Simulation summary

Calculations on a self-trapped hole in Mg2SiSe4 (Pnma) with DFT-r2SCAN yield a level above valence band of 0.55 eV and a distortion energy of 0.55 eV.
Calculations on a self-trapped hole polaron in hexagonal Cu1 Dy3 Ge1 Se7 (P6<sub>3</sub>, hexagonal) with DFT-r2SCAN yield a level above valence band of 0.24 eV and a distortion energy of 0.24 eV.